Q: What does PET-OMat-S (machine-learned potential) give for MnFeGe$_2$ (manganese iron germanide) (P4/mmm) (P4/mmm atomic arrangement with 33% mixed pairs)?
A: The atomic volume is 12.3 Å³ per atom.

Task: estimate the DFT-PBEsol result for Sn$_2$Hg$_2$ZnSe$_5$ (tin mercury zinc selenide) (I$\bar{4}$m2).
Answer: atomic volume 30.5 Å³ per atom